DFT results

formula & symmetry & case & method & remark & surface energy [J/m2] \\
\hline
Mg4Rh3Cu & I4/mmm & (100) surface, 10.9 Å film & r2SCAN & - & 1.55 \\
Zn$_2$CdSTe$_2$ & P3m1 & (11$\bar{2}$0) slab, 6.4 Å film & HSE12 & doubtful: it includes the strain energy of another functional's geometry & 0.33 \\
CsNiCl3-type CoRbCl$_3$ & - & (11$\bar{2}$0) slab, 10.4 Å film & MACE-MPA-0 (machine-learned potential) & - & 0.19 \\
Ga$_6$Mn$_5$ & Immm & (001) slab, 17.7 Å film & HSE06 & doubtful: it includes the strain energy of another functional's geometry & 0.65 \\